GaN, vacancy–H defect pair (V_N–H_i), charge +1, spin 1/2, about Cs symmetry, nucleus: N with 4 Ga at 1.92 to 1.95 Å, 1.92 Å from the atom with the most spin, mean of 4 alike by hybrid DFT (HSE06) (remark: this charge is never the stable one) → ¹⁴N isotropic hyperfine coupling constant 19.4 MHz, ¹⁴N anisotropic hyperfine constant b (A∥ = a + 2b) 2.64 MHz, e²Qq/h (¹⁴N) 0.33 MHz, nuclear quadrupole coupling asymmetry η 0.73, site spin magnetisation (Voronoi-cell integration) 0.056 electrons, integrated s spin density inside the atomic PAW sphere 0.007 electrons
β-Si3N4 [P63/m], Sb on N's site, charge +1, spin 1/2, on the N site with 3 Si at a mean 1.74 Å, about Cs symmetry, nucleus: N with 3 Si at 1.68 to 1.73 Å, 3.57 Å from the atom with the most spin by hybrid DFT (HSE06) (remark: this charge is never the stable one) → ¹⁴N isotropic hyperfine coupling constant 8.65 MHz, ¹⁴N anisotropic hyperfine constant b (A∥ = a + 2b) 1.04 MHz, e²Qq/h (¹⁴N) -2.11 MHz, nuclear quadrupole coupling asymmetry η 0.25, site spin magnetisation (Voronoi-cell integration) 0.026 electrons, integrated s spin density inside the atomic PAW sphere 0.003 electrons